We ran ωB97M-V/SMD//B3LYP-D4 with no outer waters on [TaOF2(OH)3]²⁻(aq) (singlet state, octahedral geometry) and found that its IAO partial charge of Ta is 1.92 e, its mean IAO partial charge on the F ligands is -0.68 e, its ⟨q_IAO⟩ of the OH ligands is -0.55 e, its q_IAO(O_oxo) is -0.92 e and its IAO charge on the most positive H is 0.383 e.
When aqueous [Ta(HCO3)(OH)4(H2O)] (distorted octahedral, singlet, ligand bound by 1 O, protonated at O; ligand, in any protonation state: carbonate) is calculated with ωB97M-V/SMD//B3LYP-D4 with no outer waters, the IAO partial charge of Ta is 2.01 e, the intrinsic atomic orbital charge on the carbonate ligand is -0.7 e, the ⟨q_IAO⟩ of the OH ligands is -0.37 e, the aqua ligand charge (IAO) is 0.19 e and the IAO charge on the most positive H is 0.443 e.